* B₆AsN₅ (P31m, no. 157): WC (remark: doubtful: it includes the strain energy of another functional's geometry) mixing enthalpy with respect to P63mc BAs and P63mc BN 422.2 meV/atom